Simulation summary

When Ba₃SrN₂F₂ (Cm) is calculated with r²SCAN+SOC (remark: The undoped crystal's own electrons and holes change the coefficient by 10 μV/K or more up to 10¹⁸ per cm³ at 900 K, and the second set's often at heavier doping and lower temperature too. Those values hang on the gap, and on giving electrons and holes the same relaxation time. r2SCAN usually makes a gap too narrow. HSE06 gives these bands a gap of 2.14 eV; The holes are so heavy that they may hop rather than move in bands, which the calculation assumes), the thermopower of the undoped material at 900 K assuming DOS-proportional scattering is -812 μV/K.